First-principles data

G0W0+BSE run on NaLiTe (P4/nmm), (100) surface, 6.7 Å film finished: E_B of the lowest-lying direct exciton = 0.886 eV, lowest optically allowed excitonic transition energy = 2.985 eV
HSE06+BSE run on Sc2HfO5 (No. 63) finished: E_B of the lowest-lying direct exciton = 0.920 eV, lowest optically allowed excitonic transition energy = 5.824 eV, n(589 nm) with excitonic effects = 2.022
HSE06+BSE run on TeAsCl (No. 186), two-dimensional structure, 2 layers finished: E_B of the lowest-lying direct exciton = 0.302 eV, lowest optically allowed excitonic transition energy = 0.882 eV
HSE06+BSE run on AsSeCl (P3m1), sheet, 1 layer finished: E_B of the lowest-lying direct exciton = 0.677 eV, lowest optically allowed excitonic transition energy = 2.114 eV
HSE06+BSE run on LaScV2O8 (No. 119) (remark: doubtful) finished: E_B of the lowest-lying direct exciton = 0.801 eV, n(589 nm) with excitonic effects = 2.222
HSE06+BSE run on NaLiTiTeO6 (No. 146) finished: E_B of the lowest-lying direct exciton = 1.112 eV, lowest optically allowed excitonic transition energy = 3.681 eV, n(589 nm) with excitonic effects = 2.040
G0W0+BSE run on CaBiSbO6 (No. 149) finished: E_B of the lowest-lying direct exciton = 0.933 eV, lowest optically allowed excitonic transition energy = 3.443 eV, n(589 nm) with excitonic effects = 2.007
HSE06+BSE run on YHBrI (No. 160), two-dimensional structure, 1 layer finished: E_B of the lowest-lying direct exciton = 1.083 eV, lowest optically allowed excitonic transition energy = 3.353 eV
HSE06+BSE run on CdAs2 (P41212), (001) surface, 5.1 Å film finished: E_B of the lowest-lying direct exciton = 0.752 eV, lowest optically allowed excitonic transition energy = 1.336 eV
HSE06+BSE run on Pt2SSe2Te (P21), sheet, 1 layer finished: E_B of the lowest-lying direct exciton = 0.779 eV, lowest optically allowed excitonic transition energy = 1.844 eV
HSE06+BSE run on Sr2MgS3 (No. 164), (10-10) surface plane, 3.5 Å film finished: E_B of the lowest-lying direct exciton = 1.373 eV, lowest optically allowed excitonic transition energy = 0.803 eV
G0W0+BSE run on zinc metasilicate (ZnSiO3) (No. 30), (010) surface plane, 3.6 Å film finished: E_B of the lowest-lying direct exciton = 1.806 eV, lowest optically allowed excitonic transition energy = 3.653 eV